{"compound": "melt-quenched amorphous InGaZnO₄ (quench rate 3 K/ps)", "system": "In atom (neighbours O at 2.10, 2.16, 2.19, 2.25, 2.25 and 2.43 Å; nearest metal In at 3.10 Å; 2.49 Å from the defect) at interstitial H (charge 0; as H on metal; nearest metals Zn at 1.8 Å, Zn at 1.9 Å, In at 2.5 Å, Ga at 2.8 Å and Zn at 3.4 Å)", "method": "LAK on r2SCAN geometries", "remark": "a learned potential made the glass; the structure isn't a minimum in HSE06; this form is never the stable one in HSE06", "l = 0 component of the spin population in the atom's PAW augmentation sphere [electrons]": -0.003, "atomic p spin population (PAW sphere) [electrons]": -0.004, "atomic d spin population ρ_d within the PAW radius [electrons]": -0.001}